DFT results

We ran harmonic transition-state theory on rev-vdW-DF2 on HCHO* → HCO* + H* on Mo(110) precovered with 6.2 Br/nm² (surface cell area 1.12 nm²) (remark: this method missed its lab check on clean surfaces' barriers; any barrier to entering the layer is left out) and found that its log10 of the reaction probability per collision from the gas (300 °C, if the layer doesn't block it) is 0.0.

When the reaction Ru(MeCp)2* → Ru(cyclo[C(CH2)CHCHCHCH])(MeCp)* + H* on Ru(0001) precovered with 1.3 (MeCp) per nm² (surface cell area 1.59 nm²) is calculated with harmonic transition-state theory on optB88-vdW//rev-vdW-DF2 (remark: the same calculation in rev-vdW-DF2 missed its lab check on clean surfaces' barriers; any barrier to entering the layer is left out; may be too fast, as any rise to the separated fragments isn't counted), the log10 of the reaction probability per collision from the gas (300 °C, if the layer doesn't block it) is -0.6.

We ran harmonic transition-state theory on RPBE//rev-vdW-DF2 on HCOOH(a) → HCOO(a) + H(a) on Rh(211) precovered with 1.7 hexafluoroacetylacetonato ligands/nm² (1.78 nm² cell, hfac: hexafluoroacetylacetonate) (remark: the layer has a lower arrangement that the search missed; the search may have missed a lower arrangement of the layer; any barrier to entering the layer is left out) and found that its log10 of the reaction probability per collision from the gas (300 °C, if the layer doesn't block it) is -5.9.

When (CH₃)₂NNH₂* dissociation into N(CH₃)₂* and NH₂* on Cl-precovered Ir(111) (7.8 Cl/nm²) (surface cell area 1.03 nm²) is calculated with harmonic transition-state theory on r²SCAN+rVV10//rev-vdW-DF2 (remark: the same calculation in rev-vdW-DF2 missed its lab check on clean surfaces' barriers; the barrier may be too high, as the path starts above the reactants' lowest state; the saddle has no imaginary mode on a rigid slab; the layer rearranges into a higher form than its reference, and a lower one may exist; the search may have missed a lower arrangement of the layer; any barrier to entering the layer is left out; may be too fast, as any rise to the separated fragments isn't counted), the log10 of the reaction probability per collision from the gas (300 °C, if the layer doesn't block it) is -6.6.